Calculated properties

formula & system & functional & remark & bond length C-H [Å] & bond length C-C [Å] & bond length C-Si [Å] & height above the adsorbate-free surface's top heavy atom [Å] \\
\hline
amorphous SiO$_{2}$ with a surface OH density of 4.1 nm⁻² & C atom (in a molecule with no bond to the surface; bonded to 2 H, C and Si) of intact adsorbed Si(nPr)Cl3, at a coverage of 0.69/nm² & r2SCAN+rVV10 & one small patch, and a learned potential made the glass; the surface is metastable, as it has a lower form & 1.10 & 1.53 & 1.84 & -0.8 \\